Calculated properties

| Formula | Symmetry | Case | Functional | Remark | Result |
|---|---|---|---|---|---|
| copper selenophosphate (Cu3PSe4) | I-42m, #121 | Va_Cu defect, site 2a at 0 0 0, in the growth that favours it most | r²SCAN with HSE06 band edges | - | formation energy in the 0 charge state with the Fermi level at the valence band maximum 0.19 eV; formation energy in the -1 charge state with the Fermi level at the valence band maximum 0.22 eV |
| Ba3Ta2O8 | R-3m, #166 | (01-15) facet, O-terminated, with 2 O beneath | DFT (r2SCAN) | - | surface formation energy 0.62 J/m² |
| marcasite FeTe2 | Pnnm | F on Te's site | r²SCAN with HSE06 band edges | further charges may be stable | PL FWHM (300 K, hole capture, initial charge -2) 0.24 eV |
| L21 ScPd2Ga | - | Va_Sc^{0} defect, Sc-rich | DFT (r2SCAN) | - | defect formation energy 1.27 eV |
| ferroelectric orthorhombic hafnium oxide | - | Ir_Hf defect | hybrid DFT (HSE06) | - | (3+/2+) defect level above the top of the valence band 0.21 eV; (3+/2+) defect level below the bottom of the conduction band 5.88 eV; (2+/+) defect level above the top of the valence band 0.60 eV; (2+/+) defect level below the bottom of the conduction band 5.49 eV; (+/0) defect level above the top of the valence band 1.56 eV; (+/0) defect level below the bottom of the conduction band 4.52 eV |
| Sr6Bi2AsP | P2_1/c, #14 | (10-1) facet, terminated by 2 Sr, with Sr beneath | r²SCAN+rVV10 | - | surface formation energy 0.68 J/m² |
| LiClO4·3H2O | P6_3mc, #186 | (10-10) facet, terminated by 2 O, with ClOH2 beneath, from the bulk band edges | hybrid DFT (HSE06) | - | E_vac − E_VBM 9.14 eV |
| Au2(SeO3)2(SeO4) | Cmc2_1, #36 | F_O defect, site 4a at 0 0.29 0.81, in equilibrium with the phases into which the crystal would decompose | r²SCAN+rVV10 with HSE06 band edges | - | formation energy in the +1 charge state with the Fermi level at the valence band maximum -1.01 eV; formation energy in the -1 charge state with the Fermi level at the valence band maximum 3.46 eV |